Crystal, Space group, System, Method, Remark, Result
theta-Al2O3, C2/m, "Sn migration by the interstitial mechanism, path: the lowest for long-range travel along one line, charge 0", DFT-PBEsol, not checked against measurements, migration barrier 0.51 eV
gas-phase silylation Ir(Me-amd)(CO)2 + Si2H6 → Ir(SiH3)(CO)2 + SiH3N(C(CH3)(NCH3))(CH3), -, "Me-amd: N,N'-dimethylacetamidinate", PW6B95-D3(BJ)//ωB97X-D3(BJ), not checked against measurements, "transition-state enthalpy at 298 K (relative to the separated reactants, singlet path, step 1 of 2) 36.5 kJ/mol"
non-crystalline In–Ga–Zn oxide with [In]:[Ga]:[Zn] = 1:1:2, -, "O atom (bonded to 1 Ga and 2 Zn; 3.82 Å from the defect) at an O vacancy (charge +2; the missing O was bonded to 4 Zn; nearest metals Zn at 2.2 Å, Zn at 2.5 Å, Zn at 2.6 Å, Ga at 3.3 Å and Ga at 3.6 Å)", DFT-r2SCAN, such values missed their lab check; a learned potential made the glass, quadrupole coupling C_Q of ¹⁷O 3.53 MHz; field-gradient asymmetry η 0.86
nitrided SiO₂ on Si₀.₇₅Ge₀.₂₅(110) biaxially strained to Si, -, N atom (bonded to 3 Si at 1.69 to 1.78 Å; 0.0 Å from the defect's centre; 0.2 Å into the Si0.75Ge0.25 from the interface) at an N dangling bond (backed by two Si) (charge +1; 0.2 Å into the Si0.75Ge0.25 from the interface) in a stack, DFT-HSE06, one small model of the interface; the defect has rebonded away from its first site, intrinsic-atomic-orbital (IAO) charge of N (ground state) -1.06 e
4H-SiC/SiO₂ heterostructure formed on the polar faces, -, "C atom (bonded to 4 Si at 1.79 to 1.86 Å; 2.5 Å from the defect's centre; 1.6 Å into the 4H-SiC from the interface at the Si face (0001) of 4H-SiC) at a C dangling bond (backed by three Si, a C adatom over a second-layer C) with N in place of the C (charge -1; spin moment 1 μB; 0.3 Å into the amorphous SiO2 from the interface at the Si face (0001) of 4H-SiC) in a stack", r²SCAN ΔSCF on HSE06 geometries, atoms' shifts narrowly missed their lab check; one small model of the interface; the mean of any spin-split line; its carriers may lie in a trap of the stack's own; atoms move off their sites, core-level C 1s binding-energy shift (relative to the mean line inside the 4H-SiC without the defect) -1.24 eV
"initially bare TiN(100), after adsorbing 8.4 S per nm²", -, "reaction H2S(g) → S(surface) + H2(g), 0.71 nm² cell", rev-vdW-DF2//r²SCAN+rVV10, "not checked against measurements; a rebuilt layer, which a real surface needn't reach; the slab may be too thin", mean reaction energy (from zero up to this coverage) -0.38 eV
hexagonal tungsten monocarbide (WC), P-6m2, "Sn in solid solution, chemical potentials bounded by the elemental phases or spontaneous vacancy formation, competing compounds not considered", RPBE on r²SCAN geometries, not checked against measurements, "equilibrium activation energy of diffusion as an interstitial, from its most stable site (W-rich) 10.33 eV; equilibrium activation energy of diffusion as an interstitial, from its most stable site (C-rich) 10.73 eV"
α-cristobalite SiO₂(101) with a single-silanol density of 4.9 nm⁻², -, "band of the Si-O stretch of O bonded to Hf and Si (mixed with the Hf-O stretch of O bonded to Hf and Si; one mode per cell) at the reacting site after the step O-HfCl(OH)2* + H2O → O-Hf(OH)3* + HCl (earlier: HfCl4 binds at O-H and loses Cl as HCl, then H2O replaces the grafted group's Cl with OH, releasing HCl (twice)), cell area 1.6 nm²", r²SCAN+rVV10, not checked against measurements; the product may have lower forms, "infrared intensity (per cell, field normal to the surface) 350 km/mol"
Al2SbAs, P-4m2, "interstitial Fe, an ordered alloy", DD-RSH-CAM, "a lower state may be missing; spin-orbit coupling matters here, and is left out; less sure for a partly filled d or f shell; this method missed its lab check", transition level above valence band (+2/+1) 0.80 eV; transition level below conduction band (+2/+1) 0.62 eV
gallium monoarsenide (GaAs), -, "Cr interstitial (Crᵢ), charge state +1, 5 unpaired electrons, free-carrier scattering neglected, defect concentration 1 × 10²⁰ cm⁻³, T = 300 K, RTA", HSE06 (partly with r²SCAN force constants) + T-matrix and Boltzmann transport, the same calculation in r2SCAN missed its lab check on dopants that give free carriers; the defect's scattering is probably a little low; leaves out scattering by the defect's spin or reorientation, phonon frequency (below which 50% of the heat is carried) 1.4 THz; phonon mean free path (below which 50% of the heat is carried) 250 nm
chlorine incorporated in place of oxygen in the amorphous InGaZnO₄ network, -, "O site originally coordinated by Ga (1.83 Å) and three In (2.11, 2.18 and 2.27 Å)", DFT-r2SCAN, a learned potential made the glass; not checked against measurements; one site in one model; a lower form of another sort isn't counted, "Fermi level, counted upwards from the conduction band minimum, at which the ion takes two electrons and parts into a neutral O vacancy and a distant ion (charge +1) -0.19 eV"
SiH3SiHSiH3 adsorbed on Ni/Si-terminated NiSi(111) precovered with 1.9 Me-amd per nm², -, "1.54 nm² cell, Me-amd: N,N'-dimethylacetamidinate", optB88-vdW//rev-vdW-DF2, "the same calculation in rev-vdW-DF2 missed its lab check on clean surfaces; the layer rearranges into a higher form than its reference, and a lower one may exist; the search may have missed a lower arrangement of the layer; the clean surface's cell may differ in width", change in adsorption energy from the clean surface (positive if weaker) 0.11 eV
Si2N2O, Cmc21, "N on O's site, charge 0, Cs symmetry", HSE06 at r²SCAN's lattice, -, mean distance from N to 2 Si neighbours (for the defect's N) 1.694 Å
"MoSe₂ (2H polytype, P63/mmc) containing 6.7×10²⁰ Cl atoms per cm³ on 2.08% of its Se lattice sites", -, "bulk layered crystal, periodic neutral dopants, undoped r2SCAN+rVV10 lattice, site symmetry 3m, no SOC", r²SCAN on r²SCAN+rVV10 geometries, "the same calculation in HSE06 missed its lab check; another form is close in energy, and other methods may prefer it; the sampled k-points may miss some valleys", optical effective mass (undoped host with as many electrons in jellium) 0.673 m_e; unscreened plasma energy (undoped host with as many electrons in jellium) 1.17 eV
aluminium nitride (AlN), -, "Tc incorporated on the Al sublattice (Tc_Al), charge -1, spin 5/2, about C3v symmetry, nucleus: N with 4 Al at 1.89 to 1.90 Å, 3.16 Å from the atom with the most spin", DFT-HSE06, -, isotropic ¹⁴N hyperfine coupling a 2.30 MHz; axial ¹⁴N hyperfine coupling b (A∥ = a + 2b) 0.36 MHz; quadrupole coupling eQVzz/h of ¹⁴N -0.05 MHz; net spin on the atom (in its Voronoi cell) 0.032 electrons; net s spin on the atom (in its PAW sphere) 0.004 electrons; net p spin on the atom (in its PAW sphere) 0.015 electrons
Ag_i in a-SiCN:H ([H] = 39 at.%), -, "defect charge +1, ensemble average over cells", DFT-r2SCAN, not checked against measurements; the glass is a bond-switching model, barrier to migrate 10 Å from its lowest site 1.14 eV